r2SCAN+D4 predicts that the (0001) surface plane of Lu2HfO4I2 (P-3m1) has an ionization energy of 5.59 eV.
r2SCAN+rVV10 predicts that MgHg2CdS4 (P-4m2) has a magnetic moment per atom of 0.00 μB per atom.
VASP (PBEsol) gives 950 °C-grown CuGaSe2 + 40% CuInSe2 alloy (anion share 1, Cu share 1, Li dopant at 10^19 atoms/cm³) (remark: a lower limit) a log₁₀ of the solubility C_sol in cm⁻³ of 21.50.
DFT-r2SCAN predicts that La3Cu4Zn4 (Immm) has a magnetic moment per atom of 0.00 μB per atom.